Simulation summary

[B2GP-PLYP-D3(BJ)//ωB97X-D3(BJ)] the gas-phase ion-pair formation e⁻ + pyrazine → C4H3N2⁺ (SMILES [c]1cnccn1) + H⁻ + e⁻ (remark: not checked against measurements): thermochemical threshold energy at 0 K = 11.94 eV
[CCSD(T)//ωB97X-D3(BJ)] gas-phase ion-pair formation e⁻ + TiCpH3 → TiCpH2⁺ (rearranged) + H⁻ + e⁻ (remark: not checked against measurements; some of this molecule's thresholds have a large triples correction): thermochemical threshold energy at 0 K = 8.27 eV
[B2GP-PLYP-D3(BJ)//ωB97X-D3(BJ)] dissociative electron attachment to gas-phase HfF4(PH3) giving HfF3(PH3)⁻ (a weakly bound complex of fragments) + F (remark: not checked against measurements): thermochemical threshold energy at 0 K = 6.08 eV
[B2GP-PLYP-D3(BJ)//ωB97X-D3(BJ)] dissociative attachment process e + SnH2(NH2)2 → H + SnH(NH2)2⁻ in the gas phase (remark: not checked against measurements): thermochemical threshold energy at 0 K = 1.11 eV
[r2SCAN-D4//ωB97X-D3(BJ)] gas-phase ion-pair formation e⁻ + InMe(iPr) → In(iPr)⁺ + CH3⁻ + e⁻ (remark: not checked against measurements): thermochemical threshold energy at 0 K = 7.73 eV
[r2SCAN-D4//ωB97X-D3(BJ)] gas-phase dissociative ionization e⁻ + GaMe2(NEt2) → GaMe2⁺ + NEt2 + 2 e⁻ (remark: not checked against measurements): thermochemical threshold energy at 0 K = 9.14 eV
[CCSD(T)//ωB97X-D3(BJ)] electron-attachment-induced cleavage of vapor-phase AlBr2I into neutral AlBrI and the atomic bromine anion (remark: not checked against measurements): thermochemical threshold energy at 0 K = 0.90 eV
[PBE0-D3(BJ)//ωB97X-D3(BJ)] electron-attachment-induced cleavage of vapor-phase POF2 into neutral PF2 and the atomic oxygen anion (remark: not checked against measurements): thermochemical threshold energy at 0 K = 3.69 eV
[PBE0-D3(BJ)//ωB97X-D3(BJ)] gas-phase dissociative electron attachment e⁻ + GeH(NMe2)2 → GeH(NMe2)⁻ + NMe2 (remark: not checked against measurements): thermochemical threshold energy at 0 K = 0.95 eV
[CCSD(T)//ωB97X-D3(BJ)] gas-phase ion-pair formation e⁻ + AlCl(NEt2) → Al(NEt2)⁺ + Cl⁻ + e⁻ (remark: not checked against measurements): thermochemical threshold energy at 0 K = 7.49 eV
[CCSD(T)//ωB97X-D3(BJ)] gas-phase ion-pair formation e⁻ + Zn(OtBu) → Zn⁺ + OtBu⁻ + e⁻ (remark: not checked against measurements): thermochemical threshold energy at 0 K = 8.98 eV
[B2GP-PLYP-D3(BJ)//ωB97X-D3(BJ)] dissociative ionization of gas-phase MoCl3(NH2) by electron impact to give MoCl2(NH2)⁺ + Cl + 2e⁻ (remark: not checked against measurements): thermochemical threshold energy at 0 K = 11.63 eV
[r2SCAN-D4//ωB97X-D3(BJ)] electron-attachment-induced cleavage of vapor-phase CoHCl2 into neutral CoHCl and the atomic chlorine anion (remark: not checked against measurements): thermochemical threshold energy at 0 K = -0.29 eV
[ωB97M-V//ωB97X-D3(BJ)] gas-phase dissociative electron attachment e⁻ + ZrCpCl → ZrCp⁻ + Cl (remark: not checked against measurements; spin-contaminated): thermochemical threshold energy at 0 K = 4.99 eV
[ωB97M-V//ωB97X-D3(BJ)] the gas-phase dissociative electron attachment e⁻ + CHBr2 → CHBr⁻ + Br (remark: not checked against measurements): thermochemical threshold energy at 0 K = 1.48 eV
[r2SCAN-D4//ωB97X-D3(BJ)] gas-phase dissociative ionization e⁻ + Si(NH2)(NMe2) → Si(NMe2) + NH2⁺ + 2 e⁻ (remark: not checked against measurements): thermochemical threshold energy at 0 K = 15.06 eV